Calculated properties

1. MoN in Pnma, interstitial Cl, most stable site, Cl takes a site of N and pushes that atom out, Cl next to 6 Mo and 7 N, host N displaced off the lattice sites: r2SCAN closest Cl-Mo contact 2.36 Å, closest Cl-N contact 2.72 Å, Cl–vacancy distance (vacancy on the nearest ideal N site) 0.02 Å